amorphous InGaZnO4 (cooled at 3 K/ps), O atom (bonded to 3 In; 3.09 Å from the defect) at an O vacancy holding one H (charge +1; as H on metal; the missing O was bonded to 1 In and 2 Ga; nearest metals Ga at 1.5 Å, Ga at 2.0 Å, In at 2.5 Å, In at 3.2 Å and Ga at 3.6 Å); LAK on r²SCAN geometries (remark: such values missed their lab check; a learned potential made the glass; includes a lasting rearrangement of the glass); quadrupole coupling C_Q of ¹⁷O: 3.70 MHz